Calculated properties

## Mn₂O₃F (Amm2, #38)
r²SCAN+U results
number of electrons in occupied 3d states per Mn atom: 4.8
occupied Mn 3d band center relative to the Fermi level: -4.54 eV
number of electrons in occupied 2p states per O atom: 5.0
occupied O 2p band center relative to the Fermi level: -3.75 eV
number of electrons in occupied 2p states per F atom: 5.6
occupied F 2p band center relative to the Fermi level: -5.76 eV

## Sc4S3 (Cmmm)
DFT (r2SCAN) results
number of electrons in occupied 3d states per Sc atom: 2.0
occupied Sc 3d band center relative to the Fermi level: -2.82 eV
number of electrons in occupied 3p states per S atom: 4.7
occupied S 3p band center relative to the Fermi level: -5.63 eV

## Ca₄NS (P2/m, #10)
r²SCAN+rVV10 results
number of electrons in occupied 2p states per N atom: 4.9
occupied N 2p band center relative to the Fermi level: -2.59 eV
number of electrons in occupied 3p states per S atom: 5.4
occupied S 3p band center relative to the Fermi level: -4.49 eV

## double perovskite Sr₂YbRuO₆
DFT (r2SCAN) results
number of electrons in occupied 2p states per O atom: 5.0
occupied O 2p band center relative to the valence band maximum: -2.60 eV

## RbCuTe (P-6m2)
r²SCAN+rVV10 results
number of electrons in occupied 4p states per Rb atom: 6.0
occupied Rb 4p band center relative to the valence band maximum: -12.20 eV
number of electrons in occupied 3d states per Cu atom: 9.9
occupied Cu 3d band center relative to the valence band maximum: -2.49 eV
number of electrons in occupied 5s states per Te atom: 1.8
occupied Te 5s band center relative to the valence band maximum: -11.48 eV

## Ba₂LaMoO₆ (barium lanthanum molybdenum oxide) (C2/m, #12)
r²SCAN+U results
number of electrons in occupied 4d states per Mo atom: 3.4
occupied Mo 4d band center relative to the valence band maximum: -4.66 eV
number of electrons in occupied 2p states per O atom: 4.9
occupied O 2p band center relative to the valence band maximum: -3.17 eV

## Ba₃NbF₁₀ (barium niobium fluoride) (Cmcm, #63)
DFT (r2SCAN) results
number of electrons in occupied 5p states per Ba atom: 5.9
occupied Ba 5p band center relative to the valence band maximum: -12.85 eV
number of electrons in occupied 4d states per Nb atom: 2.5
occupied Nb 4d band center relative to the valence band maximum: -5.28 eV
number of electrons in occupied 2p states per F atom: 5.6
occupied F 2p band center relative to the valence band maximum: -5.78 eV

## LaCuZnAs₂ (lanthanum copper zinc arsenide) (P3m1, #156)
DFT (r2SCAN) results
number of electrons in occupied 5d states per La atom: 2.1
number of electrons in occupied 4f states per La atom: 0.2
occupied La 4f band center relative to the valence band maximum: -1.91 eV
number of electrons in occupied 3d states per Cu atom: 9.8
occupied Cu 3d band center relative to the valence band maximum: -2.76 eV
number of electrons in occupied 3d states per Zn atom: 10

## Li₃Sc₃SnGe₂ (lithium scandium tin germanide) (P6̄2m, #189)
DFT (r2SCAN) results
number of electrons in occupied 4s states per Ge atom: 1.5
occupied Ge 4s band center relative to the Fermi level: -8.44 eV
number of electrons in occupied 4p states per Ge atom: 3.6
occupied Ge 4p band center relative to the Fermi level: -2.16 eV

## Cs2GaH3P4O14 (P21/c)
DFT (r2SCAN) results
number of electrons in occupied 5p states per Cs atom: 6.0
occupied Cs 5p band center relative to the valence band maximum: -5.53 eV
number of electrons in occupied 4s states per Ga atom: 0.5
occupied Ga 4s band center relative to the valence band maximum: -7.21 eV
number of electrons in occupied 4p states per Ga atom: 0.8
occupied Ga 4p band center relative to the valence band maximum: -5.09 eV

## La2RhAgC (P4/mmm)
DFT (r2SCAN) results
number of electrons in occupied 4d states per Ag atom: 9.8
occupied Ag 4d band center relative to the Fermi level: -5.13 eV
number of electrons in occupied 2p states per C atom: 3.1
occupied C 2p band center relative to the Fermi level: -3.20 eV

## Sc8NiIn3 (P63mc)
DFT (r2SCAN) results
number of electrons in occupied 3d states per Sc atom: 1.8
occupied Sc 3d band center relative to the Fermi level: -1.52 eV
number of electrons in occupied 3d states per Ni atom: 8.8
occupied Ni 3d band center relative to the Fermi level: -2.41 eV
number of electrons in occupied 5s states per In atom: 1.3
occupied In 5s band center relative to the Fermi level: -6.10 eV

## Mg-Co-Al compound Mg₂Co₂Al (Immm, #71)
DFT (r2SCAN) results
number of electrons in occupied 3d states per Co atom: 8.0
occupied Co 3d band center relative to the Fermi level: -1.88 eV
number of electrons in occupied 3p states per Al atom: 2.9
occupied Al 3p band center relative to the Fermi level: -3.21 eV

## ScGa₃N₄ (scandium gallium nitride) (Cm, #8)
DFT (r2SCAN) results
number of electrons in occupied 3d states per Sc atom: 1.4
occupied Sc 3d band center relative to the valence band maximum: -2.01 eV
number of electrons in occupied 4s states per Ga atom: 0.8
occupied Ga 4s band center relative to the valence band maximum: -6.95 eV
number of electrons in occupied 4p states per Ga atom: 1.0
occupied Ga 4p band center relative to the valence band maximum: -3.26 eV

## C₁₀H₁₄N₂O₃ (P1̄, #2)
r²SCAN+rVV10 results
number of electrons in occupied 2p states per N atom: 2.6
occupied N 2p band center relative to the valence band maximum: -7.60 eV

## Cs3Rb2KAs2 (P3m1)
r²SCAN+rVV10 results
number of electrons in occupied 5p states per Cs atom: 6.0
occupied Cs 5p band center relative to the valence band maximum: -9.97 eV
number of electrons in occupied 4p states per Rb atom: 6.0
occupied Rb 4p band center relative to the valence band maximum: -12.29 eV
number of electrons in occupied 3p states per K atom: 6.0
occupied K 3p band center relative to the valence band maximum: -15.48 eV

## La₂MnPt₃Ge₄ (lanthanum manganese platinum germanide) (P4̄m2, #115)
DFT (r2SCAN) results
number of electrons in occupied 5d states per La atom: 2.2
occupied La 5d band center relative to the Fermi level: -2.73 eV
number of electrons in occupied 4f states per La atom: 0.2
occupied La 4f band center relative to the Fermi level: -1.92 eV
number of electrons in occupied 3d states per Mn atom: 5.5
occupied Mn 3d band center relative to the Fermi level: -3.20 eV

## C₁₃H₁₆N₄O₅ (Cc, #9)
r²SCAN+rVV10 results
number of electrons in occupied 2p states per N atom: 3.2
occupied N 2p band center relative to the valence band maximum: -5.67 eV

## Ca-Ag-Ga-Al compound CaAgGa₂Al₂ (P3̄m1, #164)
DFT (r2SCAN) results
number of electrons in occupied 4d states per Ag atom: 9.8
occupied Ag 4d band center relative to the Fermi level: -5.55 eV
number of electrons in occupied 4s states per Ga atom: 1.2
occupied Ga 4s band center relative to the Fermi level: -6.39 eV
number of electrons in occupied 4p states per Ga atom: 2.6
occupied Ga 4p band center relative to the Fermi level: -2.94 eV

## Na₂UO₄ (sodium uranium oxide) (Cmmm, #65)
DFT (r2SCAN) results
number of electrons in occupied 6d states per U atom: 1.7
occupied U 6d band center relative to the valence band maximum: -3.18 eV
number of electrons in occupied 5f states per U atom: 2.5
occupied U 5f band center relative to the valence band maximum: -1.73 eV
number of electrons in occupied 2p states per O atom: 4.7
occupied O 2p band center relative to the valence band maximum: -2.05 eV

## Ba2LaBiO6 (Fm-3m)
DFT (r2SCAN) results
number of electrons in occupied 6s states per Bi atom: 1.0
occupied Bi 6s band center relative to the valence band maximum: -7.77 eV
number of electrons in occupied 6p states per Bi atom: 1.1
occupied Bi 6p band center relative to the valence band maximum: -3.32 eV
number of electrons in occupied 2p states per O atom: 5.0
occupied O 2p band center relative to the valence band maximum: -1.34 eV

## tetragonal tungsten bronze K₂LaTa₅O₁₅
DFT (r2SCAN) results
number of electrons in occupied 5d states per Ta atom: 2.3
occupied Ta 5d band center relative to the valence band maximum: -3.87 eV
number of electrons in occupied 2p states per O atom: 4.9
occupied O 2p band center relative to the valence band maximum: -2.40 eV

## CrGePO (P4/nmm, #129)
DFT (r2SCAN) results
number of electrons in occupied 3d states per Cr atom: 4.4
occupied Cr 3d band center relative to the Fermi level: -2.19 eV
number of electrons in occupied 4s states per Ge atom: 1.5
occupied Ge 4s band center relative to the Fermi level: -8.77 eV
number of electrons in occupied 4p states per Ge atom: 1.8
occupied Ge 4p band center relative to the Fermi level: -4.44 eV

## La₃Sc₅O₁₂ (lanthanum scandium oxide) (Ia3̄d, #230)
DFT (r2SCAN) results
number of electrons in occupied 5d states per La atom: 1.1
occupied La 5d band center relative to the valence band maximum: -1.97 eV
number of electrons in occupied 4f states per La atom: 0.2
occupied La 4f band center relative to the valence band maximum: -1.02 eV
number of electrons in occupied 3d states per Sc atom: 1.2
occupied Sc 3d band center relative to the valence band maximum: -1.79 eV

## VMo2Cr (Fm-3m)
DFT (r2SCAN) results
number of electrons in occupied 3d states per V atom: 3.9
occupied V 3d band center relative to the Fermi level: -1.87 eV
number of electrons in occupied 4d states per Mo atom: 5.3
occupied Mo 4d band center relative to the Fermi level: -2.55 eV
number of electrons in occupied 3d states per Cr atom: 5.1
occupied Cr 3d band center relative to the Fermi level: -2.03 eV

## antiperovskite Sr3PbO (Pm-3m)
r²SCAN+rVV10 results
number of electrons in occupied 6s states per Pb atom: 1.7
occupied Pb 6s band center relative to the Fermi level: -8.36 eV
number of electrons in occupied 6p states per Pb atom: 4.5
occupied Pb 6p band center relative to the Fermi level: -1.57 eV
number of electrons in occupied 2p states per O atom: 5.4
occupied O 2p band center relative to the Fermi level: -4.59 eV

## C₂₄H₂₄Cl₂N₈O₄Pt (P1̄, #2)
r²SCAN+rVV10 results
number of electrons in occupied 2p states per N atom: 3.7
occupied N 2p band center relative to the valence band maximum: -5.48 eV
number of electrons in occupied 1s states per H atom: 0.6
occupied H 1s band center relative to the valence band maximum: -6.54 eV
number of electrons in occupied 3p states per Cl atom: 5.7
occupied Cl 3p band center relative to the valence band maximum: -0.64 eV

## BiPtSe (bismuth platinum selenide) (P2₁3, #198)
DFT (r2SCAN) results
number of electrons in occupied 6s states per Bi atom: 1.9
occupied Bi 6s band center relative to the Fermi level: -11.29 eV
number of electrons in occupied 6p states per Bi atom: 2.8
occupied Bi 6p band center relative to the Fermi level: -3.89 eV
number of electrons in occupied 5d states per Pt atom: 8.9
occupied Pt 5d band center relative to the Fermi level: -3.62 eV

## Pt-Au-In compound PtAuIn (Pmc2₁, #26)
DFT (r2SCAN) results
number of electrons in occupied 5p states per In atom: 2.0
occupied In 5p band center relative to the Fermi level: -3.90 eV

## NaMnS₂ (sodium manganese sulfide) (Pmn2₁, #31)
DFT (r2SCAN) results
number of electrons in occupied 3d states per Mn atom: 5.2
occupied Mn 3d band center relative to the valence band maximum: -3.10 eV
number of electrons in occupied 3p states per S atom: 5.0
occupied S 3p band center relative to the valence band maximum: -2.76 eV

## Ba₂EuV₂O₈ (barium europium vanadium oxide) (R3̄m, #166)
DFT (r2SCAN) results
number of electrons in occupied 3d states per V atom: 3.0
occupied V 3d band center relative to the valence band maximum: -6.44 eV
number of electrons in occupied 2p states per O atom: 4.9
occupied O 2p band center relative to the valence band maximum: -5.41 eV

## SrPt₂GaSi (strontium platinum gallium silicide) (P4/nmm, #129)
DFT (r2SCAN) results
number of electrons in occupied 3p states per Si atom: 3.0
occupied Si 3p band center relative to the Fermi level: -4.10 eV